Calculated properties

BiMgZnInO6 (Pna21) by r2SCAN meta-GGA -> E<sub>form</sub> -1.7 eV per atom
orthorhombic ZnMnO<sub>2</sub> (Pna2<sub>1</sub>, no. 33) by r2SCAN meta-GGA -> E<sub>form</sub> -1.8 eV per atom
tetragonal Nb<sub>2</sub>CoB<sub>2</sub> (P4/mbm, no. 127) by r2SCAN meta-GGA -> E<sub>form</sub> -0.7 eV per atom
B2F4 (P21/c) by r2SCAN+rVV10 -> E<sub>form</sub> -2.5 eV per atom
cubic ScHf<sub>3</sub>N<sub>4</sub> (Pm-3m, no. 221) by r2SCAN meta-GGA -> E<sub>form</sub> -2.0 eV per atom
cubic Sc<sub>6</sub>Cd<sub>2</sub>N (Fm-3m, no. 225) by r2SCAN meta-GGA -> E<sub>form</sub> -0.7 eV per atom
tetragonal ZrTa<sub>3</sub>Re<sub>4</sub> (P4/mmm, no. 123) by r2SCAN meta-GGA -> E<sub>form</sub> -0.4 eV per atom
trigonal MgHf<sub>2</sub>N<sub>2</sub> (P-3m1, no. 164) by vdW-DF-cx -> E<sub>form</sub> -1.1 eV per atom
Sc3MgO (P63/mmc) by r2SCAN meta-GGA -> E<sub>form</sub> -1.3 eV per atom
Nb6AuIn (P4/mmm) by r2SCAN meta-GGA -> E<sub>form</sub> -0.1 eV per atom
wurtzite ZnS by r2SCAN meta-GGA -> E<sub>form</sub> -1.0 eV per atom; vs lab value: ZnS (sphalerite, F-43m): formation enthalpy = -202.9 kJ/mol (298 K)
orthorhombic YTa<sub>2</sub>N<sub>4</sub> (Cmcm, no. 63) by r2SCAN meta-GGA -> E<sub>form</sub> -1.6 eV per atom
orthorhombic BeGeN<sub>2</sub> (Pna2<sub>1</sub>, no. 33) by r2SCAN meta-GGA -> E<sub>form</sub> -0.7 eV per atom
Tl2Ge2O7 (P21/c) by r2SCAN meta-GGA -> E<sub>form</sub> -1.3 eV per atom
cubic Er<sub>4</sub>Ir<sub>7</sub>Ga<sub>6</sub> (Im-3m, no. 229) by r2SCAN meta-GGA -> E<sub>form</sub> -0.9 eV per atom
Y3Pa4C10 (I4/mmm) by r2SCAN meta-GGA -> E<sub>form</sub> -0.4 eV per atom